| Formula | Symmetry | Theory | Remark | Heat of formation [eV atom⁻¹] | expt. |
|---|---|---|---|---|---|
| monoclinic Nb3Ta3CN5 | Cm | DFT (PBEsol) | - | -1.2 | - |
| monoclinic Pb2GeSiO8 | C2/m | SevenNet-l3i5 (machine-learned potential) | - | -1.3 | - |
| monoclinic AlGaIn2O6 | Cm | DFT-LDA | doubtful: it includes the strain energy of another functional's geometry | -2.2 | - |
| rhombohedral Al3GdB4O12 | R32 | PBE+U | - | -3.2 | - |
| monoclinic Ta4Ge3C | Pm | DFT (PBEsol) | - | 0.1 | - |
| orthorhombic Ta2CaSrO6 | Imm2 | DFT (PBEsol) | - | -2.9 | - |
| monoclinic zirconium titanate (ZrTiO4) | P2/c | DFT (PBEsol) | doubtful: it includes the strain energy of another functional's geometry | -3.3 | ZrTiO4 (Pbcn): formation enthalpy = -2024.1 kJ/mol, or -3.4964 eV/atom (298 K) |
| tetragonal PbBa4O5 | I4/mmm | SCAN | doubtful: it includes the strain energy of another functional's geometry | -2.4 | - |